Simulation summary

- OH-terminated amorphous HfO2 (6.7 OH nm⁻²), reaction BuPO3H2 → PC4H10O3* + H* (BuPO3H2 = butylphosphonic acid), A = 1.19 nm², P = 10 Pa: transition-state theory on HSE06-D3(BJ)//r2SCAN+rVV10 (remark: r2SCAN+rVV10 missed its lab check on sticking probabilities; no saddle was found; one patch of a glass that a learned potential made; the product can fall back, so it assumes a further step that takes 1 s) log₁₀ of the net reaction rate per surface site (s⁻¹) at 150 °C, side reactions ignored 4.3, log₁₀ of the net reaction rate per surface site (s⁻¹) at 250 °C, side reactions ignored 4.3, log₁₀ of the net reaction rate per surface site (s⁻¹) at 350 °C, side reactions ignored 2.5, log₁₀ of the net reaction rate per surface site (s⁻¹) at 450 °C, side reactions ignored -0.3
- hydroxylated (0001) surface of α-Al2O3 with a bridging OH density of 15.3 nm⁻², reaction O-AlMe(OiPr)* + H2O → O-Al(OH)(OiPr)* + CH4 (co-reactant's ligand exchange; following O-H* + AlMe2(OiPr) → O-AlMe(OiPr)* + CH4; the grafted Al is bonded to one O and one OH of the surface), A = 1.37 nm² per surface cell: transition-state theory on ωB97M-V//r2SCAN+rVV10 (remark: r2SCAN+rVV10 missed its lab check on barriers) log10[k(300 °C)/s⁻¹], starting from the adsorbed state 5.8, log10[k(400 °C)/s⁻¹], starting from the adsorbed state 6.8
- breakdown of OCH(O)NCHO already adsorbed on copper (111) into NCHO* and HCOO*: rev-vdW-DF2 TS N···C distance (bond cleavage) 1.92 Å, ν_imag of the transition state (magnitude, slab frozen) 309 cm⁻¹, net Bader charge on the adsorbate in the activated complex -1.60 e, ZPE difference between transition state and initial state -0.07 eV
- cubic Ir [Fm-3m], under equibiaxial tensile strain in the (111) plane, relaxed along the normal: r2SCAN (remark: not checked against measurements; approximate; only a few wavevectors were tested) Cauchy stress at the first lattice instability (soft-phonon type) 37.6 GPa, biaxial engineering strain at first instability 7.2 %